Computed values

crystal  symmetry  system  method  result
NbCu  P2/m  -  r2SCAN  density of states within about 0.2 eV of the Fermi level 0.830 states/eV per atom
LaRhP  I41md  -  BEEF-vdW  density of states within about 0.2 eV of the Fermi level 0.546 states/eV per atom
silver gallium ditelluride  R3m  -  r2SCAN+SOC  density of states within about 0.2 eV of the Fermi level 0.189 states/eV per atom; mean Fermi velocity 2.956 10⁵ m/s
ZrMoS3Te  P3m1  -  LDA (VWN)  density of states within about 0.2 eV of the Fermi level 0.734 states/eV per atom; largest spin moment on one atom 0.000 μB
bcc elemental tantalum  -  uniaxial [111] strain of +2.4%  HSE06  density of states within about 0.2 eV of the Fermi level 1.104 states/eV per atom; mean Fermi velocity 6.852 10⁵ m/s; energy relative to the unstrained cell 6.377 meV/atom; uniaxial stress, positive in tension 5.177 GPa
ScTa2  Fd-3m  -  PBEsol  density of states within about 0.2 eV of the Fermi level 2.191 states/eV per atom; Drude plasma energy (mean over directions) 4.576 eV; resistivity times mean free path, ρλ (mean over directions) 6.719 10⁻¹⁶ Ω m²
NbNi5  Cmmm  -  optB86b-vdW  density of states within about 0.2 eV of the Fermi level 0.846 states/eV per atom
ordered W0.5Mo0.5GeSi  Cm  -  WC  density of states within about 0.2 eV of the Fermi level 0.147 states/eV per atom